Calculated properties

CuSb2Au in Cmmm, #65 was studied in DFT-LDA, where its formation energy equals 0.33 eV/atom.